First-principles data

When c-[CCCHCH(O)CHCH]* + O* → c-[CCCHCCH(O)CH]* + OH* on Ir(100) is calculated with r²SCAN+rVV10//rev-vdW-DF2 (remark: the same calculation in rev-vdW-DF2 missed its lab check), the reaction barrier referenced to the separately adsorbed reactants is 1.45 eV. We ran optB86b-vdW on bilayer AlSe (GaSe type), antiparallel, AbbA CbbC (stacking notation starts at the bottom, capitals mark anions) (remark: not checked against measurements) and found that its wavenumber of the rigid-layer shear mode is 15.0 cm^-1 and its layer-breathing phonon frequency with the layers treated as rigid is 29.0 cm^-1. We ran rev-vdW-DF2 on the decomposition of Al(CH3)3* to Al(CH3)2* + CH3* on CH3-covered Al/Ir-terminated IrAl(110) at 7.8 CH3/nm² (A = 1.02 nm²) (remark: this method missed its lab check on clean surfaces' barriers; the surface itself rearranges; the layer rearranges into a higher form than its reference, and a lower one may exist; getting through the layer probably has a higher barrier; no saddle was found on the path) and found that its energy of the highest point on the proposed path relative to the gas-phase reactant is 1.23 eV. When a free-standing (010) film of 6 cation layers cut from non-polar orthorhombic (Pbcn) HfO2 (indexed on a 4.9 × 5.7 × 5.2 Å cell, with 2 H2O taken up on each face per 25 Å² cell) is calculated with LDA on r²SCAN+rVV10 geometries (remark: the same calculation in r2SCAN+rVV10 missed its lab check; it may have no barrier to the lower form; only metastable), the γ_surf (mean of both faces, relative to the crystal and free H2O at 0 K) is -0.51 J m-2 and the [E(slab + n H2O) − E(bare slab) − n E(H2O)]/n is -1.695 eV. We ran r²SCAN+rVV10 on acetic acid adsorbed on AlN(0001), with OH on three in four of the top Al atoms and H2O on the rest (molecular adsorption, coverage 1.00 nm⁻²) (remark: the slab has an unscreened polarization field; the surface is metastable, as it has a lower form; at best metastable, as a reacted form is lower in r2SCAN+rVV10) and found that its shortest hydrogen bond (O-H···O), adsorbate H to acceptor is 1.43 Å, its largest O-H bond length change, adsorbed minus free molecule is 0.088 Å, its largest C-O bond length change, adsorbed minus free molecule is -0.060 Å and its largest C-H bond length change, adsorbed minus free molecule is -0.004 Å. When the Pt-Se pair (Pt_Si–Se_Si) in diamond cubic elemental silicon (charge +1, spin 1/2, about C1 symmetry, nucleus: Se with 3 Si at 2.43 Å and 1 Pt at 2.52 Å, part of the defect, 2.52 Å from the atom with the most spin) is calculated with DD-PBE0 on HSE06 geometries (remark: sensitive to the k-mesh), the ∫(ρ↑ − ρ↓) dV over the atom's Voronoi cell is 0.018 electrons. We ran r2SCAN meta-GGA on Si-site Ni (Ni_Si) in sinoite (disilicon dinitride oxide) (net magnetization 3 μB (q = -1), 2 μB (q = -2)) (remark: such values missed their lab check) and found that its Franck–Condon shift dFC in charge state -1, from the geometry of charge state -2 is 0.80 eV, its Huang-Rhys parameter for charge state -1, from the relaxed geometry of charge state -2 is 16, its accepting-mode phonon energy ħΩ for charge state -1, along the -1/-2 configuration coordinate is 39 meV, its Franck–Condon shift dFC in charge state -2, from the geometry of charge state -1 is 0.79 eV, its Huang-Rhys parameter for charge state -2, from the relaxed geometry of charge state -1 is 16 and its accepting-mode phonon energy ħΩ for charge state -2, along the -1/-2 configuration coordinate is 40 meV. When the reaction CO2* → CO* + O* on Al-terminated RuAl(100) precovered with 11.2 CO per nm² (1.07 nm² cell) is calculated with harmonic transition-state theory on RPBE//rev-vdW-DF2 (remark: an adsorbed state may be short-lived; the layer rearranges into a higher form than its reference, and a lower one may exist), the log10(k1/s⁻¹), forward step, T = 200 °C is -13.1, the log10(k1/s⁻¹), forward step, T = 300 °C is -8.9 and the log10(k1/s⁻¹), forward step, T = 400 °C is -6.0. When an O atom (bonded to 4 In at 2.16 to 2.41 Å) in amorphous oxide with a metal composition of In:Ga:Zn = 4:1:1 (pristine structure from quench run 5) is calculated with HSE06 on r²SCAN geometries (remark: such values missed their lab check; a learned potential made the glass; the sign means little, as η is near 1), the ¹⁷O quadrupolar coupling constant C_Q is -1.56 MHz. We ran PBEsol on r²SCAN+rVV10 geometries on (001)-oriented polar orthorhombic Hf0.5Zr0.5O2 (space group Pca2_1) between short-circuited titanium-terminated TiN(111) electrodes (8 cation planes thick, ordered alloy, rock-salt TiN strained to fit the film, abrupt single-domain model, polarization counted from cubic fluorite, with W in place of the metal of the electrode's first plane at its top interface, at the bottom electrode) (remark: the same calculation in r2SCAN+rVV10 missed its lab check; includes any change in the interface's bonding) and found that its n-type Schottky barrier for P away from the electrode relative to P toward it is 0.49 eV. When an O atom (bonded to 1 In and 2 Zn; 3.84 Å from the defect) at interstitial H (charge +1; as a hydroxyl; nearest metals In at 2.6 Å, In at 2.7 Å, In at 3.0 Å, In at 3.1 Å and In at 3.1 Å) in a-In-Zn-O (cation ratio In:Zn = 2:1) is calculated with LAK on r²SCAN geometries (remark: such values missed their lab check; a learned potential made the glass; includes a lasting rearrangement of the glass), the ¹⁷O quadrupolar coupling constant C_Q is 1.68 MHz. We ran DFT (PBEsol) on the band of the rock of CH3 bonded to Si (the highest in wavenumber of 3 such; 3 modes per cell) at the reacting site after the step O-H* + SiMe3(NMe2) → O-SiMe3* + HNMe2 on α-quartz SiO2(0001) with 9.7 geminal SiOH/nm² (simulation cell of 1.4 nm²) (remark: not checked against measurements; the product may have lower forms; rough, from few k-points) and found that its total in-plane IR intensity per cell (both components added) is 480 km/mol. When the aqueous reaction step H3PO4 + Sn(OH)3(OSnF2(OH)) → SnF2(OH)(OP(O)(OH)2) + Sn(OH)4 (1 M undissociated species in pure water, implicit solvent only) is calculated with r²SCAN-D4/SMD//B3LYP-D4 (remark: checked against only a few measurements), the ΔG_rxn at 25 °C is -5.0 kJ/mol. When Al(Me-amd)(CH3) dissociation on Al-terminated Ni2Al3(10-11) (Al(Me-amd)(CH3)* → Al(CH3)* + Me-amd*) (Me-amd: N,N'-dimethylacetamidinate) is calculated with RPBE//rev-vdW-DF2, the activation energy from the adsorbed reactant is 0.57 eV. When the reaction O-H* + Cu(acac)2 → O-Cu(acac)* + Hacac (first ligand exchange) on hydroxylated α-Al2O3(0001), with 15.3 bridging OH per nm² (1.37 nm² cell) is calculated with r²SCAN+rVV10 (remark: the saddle may be that of another motion), the Bader net atomic charge on the reacting H atom, transition state is 0.64 e and the Bader net atomic charge on the reacting Cu atom, transition state is 1.27 e. We ran r²SCAN on HSE06 geometries on Rh on Si's site in β-Si3N4 (P63/m) (charge 0, spin 1/2, about Cs symmetry, nucleus: Si with 4 N at 1.71 to 1.75 Å, 2.96 Å from the atom with the most spin, mean of 2 alike) and found that its ∫(ρ↑ − ρ↓) dV over the atom's Voronoi cell is 0.003 electrons. We ran r²SCAN ΔSCF on r²SCAN+rVV10 geometries on a C atom (bonded to 3 H and C; one of 2 alike) of intact adsorbed iPrOH on clean Al(111) (coverage = 0.91/nm2) (remark: not checked against measurements; the hole is probably overscreened in this small cell; a charge-transfer final state, so the main line may lie higher) and found that its core-level C 1s binding-energy shift (relative to C bonded to 3 H and C in gaseous iPrOH, a mean over 2 such atoms, after adding the adsorbate-free surface's work function) is -0.31 eV and its final-state (screening) part of the C 1s shift (relative to C bonded to 3 H and C in gaseous iPrOH, a mean over 2 such atoms, after adding the adsorbate-free surface's work function) is -1.63 eV. When an O atom (of a hydroxyl; neighbours Ga at 1.92 Å (which has 5 O), In at 2.10 Å (5 O); H at 0.971 Å; 0.97 Å from the defect) at interstitial H (charge +1; as a hydroxyl; nearest metals Ga at 2.4 Å, In at 2.6 Å, Ga at 3.1 Å, Ga at 3.2 Å and In at 3.2 Å) in a-In-Ga-O (cation ratio In:Ga = 1:2) (broadened by 1 eV, energy scale aligned to the experimental peak of ZnO) is calculated with LAK with a full core hole on r²SCAN geometries (remark: such values missed their lab check; a learned potential made the glass; includes a lasting rearrangement of the glass), the O K-edge XANES onset energy at σ = 0.25 Mb is 533.51 eV, the centroid energy of the O K-edge absorption spectrum between 528 and 548 eV is 539.19 eV and the energy position E_max of the only O K-edge XAS maximum is 536.7 eV. When solid Fe(C11H5F6N3)(hfac)2 (C11H5F6N3 has SMILES FC(F)(F)c1cc(C(F)(F)F)nc(-c2ccccn2)n1) (crystal of discrete molecules packed in P21/c, 4 f.u. in the primitive cell) is calculated with rev-vdW-DF2, the average iron–oxygen bond length is 2.044 Å, the average iron–nitrogen bond length is 2.193 Å, the closest intermolecular F···H contact is 2.19 Å, the closest intermolecular O···H contact is 2.40 Å, the nearest C–C distance between neighbouring molecules is 3.33 Å and the closest intermolecular Fe···F contact is 4.32 Å. When solid C12H37B2N5Si2 (SMILES CN(C)B(N[Si](C)(C)C)N(B(N(C)C)N(C)C)[Si](C)(C)C) (crystal of discrete molecules packed in P21/c, 4 f.u. in the primitive cell) is calculated with rev-vdW-DF2 (remark: this method missed its lab check on differences between like compounds; this functional's sublimation energies depend on the pseudopotentials), the static sublimation energy without vibrational contributions is 119.6 kJ/mol, the latent heat of sublimation at 298 K is 115.7 kJ/mol, the negative of the intermolecular lattice energy is 124.8 kJ/mol and the negative of the monomer deformation energy in the crystal (−E_def) is -5.2 kJ/mol. When GaAlAs2 (P-4m2) with Cd on 12.5% of the Ga sites (1.4×10²¹ cm⁻³) (ordered alloy, periodic array of neutral dopants, at the undoped r2SCAN lattice, no spin-orbit coupling) is calculated with HSE06 on r²SCAN geometries (remark: this method missed its lab check), the calculated change in the gap between the host-like VBM and CBM on doping is 0.010 eV. We ran r²SCAN on r²SCAN+rVV10 geometries on one NH3 molecule in amorphous SiO_x (x = 1.5) in a supercell of composition Si44O66 (at one cell's bottleneck, in a ring of 7 Si and 5 O atoms, centred 1.57 Å from the nearest atom of the undisturbed glass, closest contact H to O 1.80 Å) (remark: not checked against measurements; the glass is a bond-switching model; for the intact gas, which may also react with the glass; a lower path may be missing) and found that its percolation barrier for permeation through the glass, measured from the free gas is 1.11 eV and its bottleneck energy of the easiest diffusion path through the glass, relative to the most stable site is 1.53 eV. When the reaction O-TiCl3* + H2O → O-TiCl2(OH)* + HCl (co-reactant's ligand exchange; following O-H* + TiCl4 → O-TiCl3* + HCl; the grafted Ti is bonded to one O and two OH of the surface) on hydroxylated hexagonal La2O3(0001) surface with 10.0 OH/nm² (surface supercell of 1.20 nm²) is calculated with transition-state theory on rev-vdW-DF2//r²SCAN+rVV10 (remark: r2SCAN+rVV10 missed its lab check on barriers; the barrier may be largely the molecule's release from another site; the products lie above the transition state), the common logarithm of the barrier-crossing frequency per free site, in s⁻¹, from the gas at 1 Torr and 200 °C is 2.9, the common logarithm of the barrier-crossing frequency per free site, in s⁻¹, from the gas at 1 Torr and 300 °C is 2.9, the common logarithm of the barrier-crossing frequency per free site, in s⁻¹, from the gas at 1 Torr and 400 °C is 3.0, the log k (base 10, s⁻¹) referenced to the adsorbed state, T = 100 °C is 2.3, the log k (base 10, s⁻¹) referenced to the adsorbed state, T = 200 °C is 4.7 and the log k (base 10, s⁻¹) referenced to the adsorbed state, T = 300 °C is 6.3. We ran PBEsol on HSE06 geometries on Ag on Zn's site next to a vacancy of Zn in wurtzite ZnO (P63mc) (charge 0, spin 1/2, about Cs symmetry, nucleus: Zn with 4 O at 1.94 to 2.01 Å, 2.01 Å from the atom with the most spin, mean of 2 alike) (remark: not a gapped ground state in this method; the isotropic part lacks core polarization) and found that its isotropic hyperfine coupling constant of ⁶⁷Zn is -12.4 MHz and its axial hyperfine parameter b(⁶⁷Zn) (where A∥ = a + 2b) is -1.28 MHz.